NaLi2BrI2 [I4/mmm] | r2SCAN+D3(BJ) (remark: doubtful: it includes the strain energy of another functional's geometry) | mixing enthalpy with respect to I4/mmm Na3BrI2 and I4/mmm Li3BrI2 3.118 meV/atom